Computed values

Calculations on rutile IrO<sub>2</sub>(110) on a post-perovskite CaPtO<sub>3</sub>(011) substrate with r2SCAN+rVV10 with HSE06 band edges (remark: this method failed a lab check: a barrier's change between two metals on one substrate) yield an n-type SBH of 2.20 eV and a p-type SBH of 0.911 eV.
With r2SCAN+rVV10 with HSE06 band edges, we obtain for hexagonal NbSe<sub>2</sub>(0001) on a wurtz-stannite Cu<sub>2</sub>CdSiS<sub>4</sub>(110) substrate (remark: this method failed a lab check: a barrier's change between two metals on one substrate) an n-type SBH of 1.68 eV and a p-type SBH of 0.673 eV.
With r2SCAN, we obtain for Y<sub>3</sub>GaO<sub>6</sub> [Cmc2<sub>1</sub>] a density of 5.42 g cm⁻³, an E<sub>hull</sub> (compound itself excluded from the hull) of 1 meV atom⁻¹ and a cohesive energy of 6.67 eV per atom.
Calculations on the 2D heterostructure PdS<sub>2</sub>/ZrS<sub>2</sub> with r2SCAN+rVV10 with HSE06 band edges (remark: this method failed a lab check: barrier for holes) yield a ΔE<sub>v</sub> (ZrS<sub>2</sub> relative to PdS<sub>2</sub>) of -0.715 eV.
With r2SCAN+rVV10, we obtain for the γ′-Cu<sub>3</sub>Al(100)/trigonal TiTe<sub>2</sub>(0001) interface a work of separation of 0.754 J/m^2, a minimum atom–atom distance between film and substrate of 2.56 Å and a V<sub>CPD</sub> of -0.0757 eV.
With r2SCAN+rVV10 with HSE06 band edges, we obtain for trigonal Ge<sub>2</sub>As<sub>2</sub>Te<sub>5</sub>(0001) on a rhombohedral CrGeTe<sub>3</sub>(0001) substrate a ΔE<sub>v</sub> (Ge<sub>2</sub>As<sub>2</sub>Te<sub>5</sub> relative to CrGeTe<sub>3</sub>) of 0.106 eV and a ΔE<sub>c</sub> (Ge<sub>2</sub>As<sub>2</sub>Te<sub>5</sub> relative to CrGeTe<sub>3</sub>) of -0.101 eV.
With r2SCAN+rVV10, we obtain for the hexagonal Zr(10-11)/trigonal BaSb<sub>2</sub>O<sub>6</sub>(10-11) interface a minimum atom–atom distance between film and substrate of 2.01 Å and an interface dipole (ID) of -0.294 eV.
With r2SCAN+rVV10, we obtain for the hexagonal Mg(0001)/α-Zn<sub>2</sub>SiO<sub>4</sub>(11-20) interface a minimum atom–atom distance between film and substrate of 2.00 Å and an interface dipole (ID) of -1.69 eV.
With r2SCAN+rVV10 with HSE06 band edges, we obtain for tetragonal BAsO<sub>4</sub>(100) on a cubic BaSe(100) substrate a ΔE<sub>v</sub> (BAsO<sub>4</sub> relative to BaSe) of -4.81 eV and a ΔE<sub>c</sub> (BAsO<sub>4</sub> relative to BaSe) of -0.729 eV.
With r2SCAN, we obtain for a NbTa/amorphous ZrO<sub>2</sub> stack (remark: a learned potential made the glass; this method failed a lab check: effective work function on HfO₂) an effective work function of the metal on the dielectric of 3.84 eV.
With r2SCAN, we obtain for the (017) surface of Mn4FeCo3 [Immm] an E<sub>surf</sub> of 2.40 J/m^2.
With r2SCAN+rVV10, we obtain for the orthorhombic MoO<sub>3</sub>(100)/cubic PbTiO<sub>3</sub>(110) interface a work of separation of 0.272 J/m^2, a minimum atom–atom distance between film and substrate of 2.73 Å and an interface dipole (ID) of 0.725 eV.
Calculations on the rhombohedral Al<sub>4</sub>C<sub>3</sub>(0001)/cubic AgBr(100) interface with r2SCAN+rVV10 yield a work of separation of 0.650 J/m^2, a minimum atom–atom distance between film and substrate of 2.44 Å and an interface dipole (ID) of -1.06 eV.
Calculations on the 1L WSSe (S side down)/Zn(10-10) interface with r2SCAN+rVV10 yield a ΔE<sub>vac</sub> on adding the sheet of -0.514 eV.
Calculations on P-6m2 ZrTe(10-11) on R3m GeTe(11-20) with r2SCAN+rVV10 yield a minimum atom–atom distance between film and substrate of 2.67 Å and an interface dipole (ID) of -1.23 eV.
With r2SCAN+rVV10 with HSE06 band edges, we obtain for hexagonal Zr(10-10) on a HfO<sub>2</sub>(010) (Pbca) substrate, fit 3 (remark: this method failed a lab check: a barrier's change between two metals on one substrate) an n-type SBH of 1.21 eV and a p-type SBH of 4.80 eV.
With r2SCAN+rVV10 with HSE06 band edges, we obtain for Fm-3m Rb2O(110) on F-43m InSb(110) a ΔE<sub>v</sub> (Rb<sub>2</sub>O relative to InSb) of -1.94 eV and a ΔE<sub>c</sub> (Rb<sub>2</sub>O relative to InSb) of 0.720 eV.
With r2SCAN+rVV10, we obtain for the α-W(111)/β-Mo<sub>2</sub>N(100) interface, fit 2 a work of separation of 4.23 J/m^2, a minimum atom–atom distance between film and substrate of 2.03 Å and a V<sub>CPD</sub> of 0.248 eV.
With r2SCAN+rVV10 with HSE06 band edges, we obtain for orthorhombic TlAgTe(101) on a trigonal MgBe<sub>2</sub>N<sub>2</sub>(0001) substrate a ΔE<sub>v</sub> (TlAgTe relative to MgBe<sub>2</sub>N<sub>2</sub>) of 0.940 eV and a ΔE<sub>c</sub> (TlAgTe relative to MgBe<sub>2</sub>N<sub>2</sub>) of -3.61 eV.
With r2SCAN+rVV10 with HSE06 band edges, we obtain for cubic Mo<sub>3</sub>Ga(110) on a cubic HfO<sub>2</sub>(110) substrate, fit 2 (remark: this method failed a lab check: a barrier's change between two metals on one substrate) an n-type SBH of 1.60 eV and a p-type SBH of 3.83 eV.
With a dielectric-dependent hybrid with spin–orbit coupling, we obtain for PbHf0.5Sn0.5O3/Ba0.5Pb0.5SnO3 on NdScO3(001) a ΔE<sub>v</sub> (PbHf<sub>0.5</sub>Sn<sub>0.5</sub>O<sub>3</sub> relative to Ba<sub>0.5</sub>Pb<sub>0.5</sub>SnO<sub>3</sub>) of 0.531 eV, a computed band gap of PbHf<sub>0.5</sub>Sn<sub>0.5</sub>O<sub>3</sub> of 3.21 eV and a computed band gap of Ba<sub>0.5</sub>Pb<sub>0.5</sub>SnO<sub>3</sub> of 3.14 eV.
With r2SCAN+rVV10, we obtain for the monoclinic MgV<sub>2</sub>O<sub>6</sub>(001)/rhombohedral BaGeF<sub>6</sub>(01-12) interface a work of separation of 0.765 J/m^2, a minimum atom–atom distance between film and substrate of 1.86 Å and an interface dipole (ID) of -0.124 eV.
With r2SCAN+rVV10, we obtain for the fcc Cu(100)/rock-salt TmN(100) interface (remark: this method failed a lab check: work of separation) a work of separation of 1.54 J/m^2.
With r2SCAN+rVV10 with HSE06 band edges, we obtain for hexagonal WS<sub>2</sub>(0001) on a TiO<sub>2</sub>(101) (P4<sub>2</sub>/mnm) substrate a ΔE<sub>v</sub> (WS<sub>2</sub> relative to TiO<sub>2</sub>) of 1.98 eV and a ΔE<sub>c</sub> (WS<sub>2</sub> relative to TiO<sub>2</sub>) of 0.109 eV.